Simulation summary

Formula; Symmetry; Case; Theory; Remark; Result
ilmenite BiNaO₃; -; Mg(Na) center, 1/6 substitution; PBE; -; substitution energy -1.98 eV
HfNBr; Pmmn; neutral Br vacancy, 24-atom cell, from the pure elements; LDA; doubtful: it includes the strain energy of another functional's geometry; defect formation energy 4.28 eV
B3N2P; P3m1; (11-20) surface, 6.9 Å film; PBEsol; -; "mean distance to the nearest neighbour 1.588 Å; distance between the film's outermost nuclei 6.738 Å; shortest distance between two atoms 1.457 Å"
GaBAsSb(112̄0); R3m, #160; 3.8 Å thick layer; LDA; -; calculated smallest direct gap 1.263 eV
TiHfPb₂O₆; Amm2, #38; -; PBE; -; "lattice constant a 4.048 Å; lattice constant b 8.047 Å; lattice constant c 8.604 Å; density 8.732 g/cm³; mean distance to the nearest neighbour 2.043 Å; mean distance from Ti to its 5 nearest neighbours 1.965 Å"
GaCuSSe; I2₁2₁2₁, #24; neutral S(Se) center, 32-atom cell, chemical potentials of the pure elements; PET-MAD-S 1.6+D3(BJ) (machine-learned potential); -; defect formation energy -0.41 eV
PtCs₂C₂(112̄0); P3̄m1, #164; 8.6 Å thick layer; PBE; -; ionization potential 2.07 eV
CdSiBi₂(110); I4̄2d, #122; 6.9 Å thick layer; r2SCAN; -; electron affinity 4.44 eV
Hf5CN4; I4/m; -; PBEsol; -; density of states within about 0.4 eV of the Fermi level 0.277 states/eV per atom
Mn₃Pt₂CoFe₂; C2/m, #12; -; PBE; -; "density of states within about 0.4 eV of the Fermi level 1.210 states/eV per atom; spin polarisation near the Fermi level -19.80 %; largest spin moment on one atom 3.229 μB"
Sn₂GeSi(010); Cm, #8; 8.2 Å thick layer; PBEsol; -; surface energy 0.66 J/m²
PtIr₃(0001); P6₃/mmc, #194; 4.5 Å thick layer; rVV10; -; work function 5.63 eV